Computed values

## rhombohedral C4Fe3Ru in R3
LDA results
remark: doubtful: the gap is so narrow that the bands may be inverted
direction-averaged hole mass mh (harmonic mean): 1.500 mₑ

## alpha-silicon nitride
GFN1-xTB (tight binding) results
remark: doubtful
direction-averaged hole mass mh (harmonic mean): 2.508 mₑ

## cubic potassium antimonide, at p = 3 GPa
PBE results
remark: doubtful
direction-averaged hole mass mh (harmonic mean): 0.903 mₑ

## orthorhombic Hf3O8Zr in Amm2, under +1.12% shear between [010] and [100]
PBE results
remark: doubtful
direction-averaged hole mass mh (harmonic mean): 1.273 mₑ

## wurtzite CdS in P63mc
r²SCAN results
direction-averaged hole mass mh (harmonic mean): 0.404 mₑ
experimental value: hole mass = 0.8 m_e (wurtzite)

## rhombohedral Cd2MgS4Zn in R3m
LDA results
direction-averaged hole mass mh (harmonic mean): 0.357 mₑ

## KYHf2O6 in Amm2, on the lattice of KLaHf2O6
RPBE results
direction-averaged hole mass mh (harmonic mean): 1.681 mₑ

## LaYAl2O6 in R32
LDA results
remark: doubtful
direction-averaged hole mass mh (harmonic mean): 0.991 mₑ

## Sb2Se2Te, sheet
PBEsol results
direction-averaged hole mass mh (harmonic mean): 0.453 mₑ

## rhombohedral STeZn2 in R3m
PBE results
direction-averaged hole mass mh (harmonic mean): 0.212 mₑ

## orthorhombic lithium orthotitanate in Cmcm, under +4.5% shear between [001] and [010]
LDA results
remark: doubtful
direction-averaged hole mass mh (harmonic mean): 2.342 mₑ

## YScAl2N4 in Pmm2, -3% uniaxial strain along [100]
r2SCAN+rVV10 results
direction-averaged hole mass mh (harmonic mean): 0.428 mₑ

## orthorhombic O9Pb3SnTi2 in Cmmm
LDA results
direction-averaged hole mass mh (harmonic mean): 0.472 mₑ

## hexagonal WO3 in P6/mmm, -0.5% uniaxial strain along [11-20]
PBE results
remark: doubtful
direction-averaged hole mass mh (harmonic mean): 1.928 mₑ

## trigonal C2K2Pd in P-3m1, -2.25% isotropic strain within the (10-10) plane
PBEsol results
remark: doubtful
direction-averaged hole mass mh (harmonic mean): 0.651 mₑ

## hexagonal Cl2IK3 in P-6m2, at p = 8 GPa
PBEsol results
direction-averaged hole mass mh (harmonic mean): 0.690 mₑ

## monoclinic Ag2GeIn2S6 in Cc, under +1.12% shear between [010] and [001]
PBEsol results
direction-averaged hole mass mh (harmonic mean): 0.931 mₑ
strain energy per atom: 0.157 meV atom⁻¹
stress in shear: 0.232 GPa

## InGa2AlO6 in R3, -4.5% biaxial strain in the (0001) plane
LDA results
direction-averaged hole mass mh (harmonic mean): 1.656 mₑ

## tetragonal KLaO6Zr2 in I-42m, +1.6% biaxial strain in (001), no Poisson relaxation
revTPSS results
direction-averaged hole mass mh (harmonic mean): 1.352 mₑ

## Ga4PAs3 in I-42m
PBE results
direction-averaged hole mass mh (harmonic mean): 0.080 mₑ

## Hf2SnGeO8 in Immm
r2SCAN+rVV10 results
direction-averaged hole mass mh (harmonic mean): 1.626 mₑ

## monoclinic InN6Sc3Y2 in Cm, -3.6% isotropic strain within the (001) plane
PBE results
remark: doubtful: the gap is so narrow that the bands may be inverted
direction-averaged hole mass mh (harmonic mean): 0.414 mₑ

## tetragonal AlN4Sc2Y in I4/mmm, +2% axial strain in the [100] direction
PBEsol results
remark: doubtful: the gap is so narrow that the bands may be inverted
direction-averaged hole mass mh (harmonic mean): 0.380 mₑ

## monoclinic Al3As2O12P in C2, +1.6% axial strain in the [001] direction
PBE results
remark: doubtful
direction-averaged hole mass mh (harmonic mean): 7.536 mₑ